{"formula": "pyrochlore Gd2Mo2O7", "case": "double counting: following, kelvin: 600", "xc": "r²SCAN+DMFT at 600 K", "magnetic ions' share of the states at the poorer edge of the gap by DMFT, taken as 0 if there is no gap or a wide band sets it [%]": 0.00}